First-principles data

According to r2SCAN+rVV10, Ga3Al2O6(AsO4) (space group C2/m) has an electron density-of-states effective mass of 0.38 m₀, a valence-band DOS effective mass of 9.83 m₀, a minimum CB to CB+1 separation ΔE_min around the CBM of 1.70 eV, a m*_e along the lightest axis of 0.37 m₀, a largest principal value of the conduction-band effective mass tensor of 0.40 m₀ and an energy of the lowest opposite-spin conduction state above the conduction band minimum of 0.00 eV.